Computed values

When the band of the antisymmetric C-H stretch of CH3 bonded to C (2 modes per cell) at the reacting site after the step O-H* + Hf(MeCp)2Me(OMe) → O-Hf(MeCp)Me(OMe)* + MeCpH on α-cristobalite SiO2(101) with 4.9 single silanols per nm² (1.6 nm² cell) is calculated with r2SCAN+rVV10 (remark: not checked against measurements; the product may have lower forms), the IR intensity per cell with the field normal to the surface is 5.9 km/mol.